Simulation summary

With ωB97X-D3(BJ), we obtain for NbF$_5$ + (CH$_3$)$_3$CNH$_2$ → Nb((CH$_3$)$_3$CNH)F$_4$ + HF (protonolysis, gas phase) a r(Nb–F) of the reacting bond in the first reactant of 1.87 Å, a Nb-F Mayer BO (reacting bond, reactant 1) of 0.93, a net charge on the Nb atom in reactant 1 by Hirshfeld partitioning of 1.16 e, a H–N bond length (reacting bond, second reactant) of 1.02 Å and a Mayer bond index for the H-N bond that reacts in the second reactant of 0.99.
Calculations on the ligand-exchange pathway from NbF$_5$ + AlI$_3$ to NbF$_4$I + AlFI$_2$ in the gas phase with ωB97X-D3(BJ) yield a r(Nb–F) of the reacting bond in the first reactant of 1.87 Å, a Nb-F Mayer BO (reacting bond, reactant 1) of 0.93, a net charge on the Nb atom in reactant 1 by Hirshfeld partitioning of 1.16 e, an Al–I bond length (reacting bond, second reactant) of 2.43 Å, a Mayer bond index for the Al-I bond that reacts in the second reactant of 1.29 and a Hirshfeld charge on Al in the second reactant of 0.35 e.
Calculations on the product adduct in the gas-phase ligand-exchange reaction of NbF$_5$ with Al(CH$_3$)$_2$Cl to give NbClF$_4$ and Al(CH$_3$)$_2$F (singlet) with ωB97X-D3(BJ) yield an interatomic distance R(Nb-F) for the bond cleaved during the reaction of 2.09 Å, a Nb–F Mayer BO (bond cleaved in the reaction) of 0.39, an interatomic distance R(Al-Cl) for the bond cleaved during the reaction of 4.86 Å, an Al–Cl Mayer BO (bond cleaved in the reaction) of 0.00, a niobium–chlorine distance for the bond that the reaction forms of 2.25 Å and a Nb-Cl MBO (bond formed on reaction) of 1.16.
Calculations on the product adduct in the gas-phase ligand-exchange reaction of NbF$_5$ with AlH$_3$ to give NbHF$_4$ and AlH$_2$F (singlet) with ωB97X-D3(BJ) yield an interatomic distance R(Nb-F) for the bond cleaved during the reaction of 3.90 Å, a Nb–F Mayer BO (bond cleaved in the reaction) of 0.00, an interatomic distance R(Al-H) for the bond cleaved during the reaction of 3.56 Å, an Al–H Mayer BO (bond cleaved in the reaction) of 0.00, a niobium–hydrogen distance for the bond that the reaction forms of 1.71 Å and a Nb-H MBO (bond formed on reaction) of 0.98.